Computed values

Bi substituting for Sn in NbSnTe4 (space group P2/m) (1 in 4) was studied in r2SCAN+D3(BJ)-ATM, where its density of states N(E) averaged over approximately E_F ± 0.4 eV equals 0.436 states/eV per atom.